adsorbed HCOOH on Pt(111)
functional: rev-vdW-DF2
adsorption zero-point energy difference, adsorbed minus free state: 0 eV
Bader charge on the adsorbate (net): 0.06 e
adsorption-induced work function shift Δφ for a surface area of 1.29 nm² per adsorbate: -0.60 eV
harmonic ν_max of the adsorbate: 2997 cm^-1